DFT results

Task: estimate the r2SCAN meta-GGA result for KSr15Ir8Ta8O48 (No. 146).
Answer: formation energy -2.63 eV per atom

Task: estimate the r2SCAN meta-GGA result for Ti5N6 (C2/m).
Answer: formation energy -1.80 eV per atom